Al5GaP5Sb (P3m1) was studied in r2SCAN meta-GGA (remark: doubtful), where its lattice thermal conductivity along the c axis at 300 K equals 13.17 W/(m K).

Sc3Al2GaN6 (P3m1) was studied in r2SCAN meta-GGA (remark: doubtful: two programs disagree under PBEsol), where its lattice thermal conductivity along the c axis at 300 K equals 21.67 W/(m K).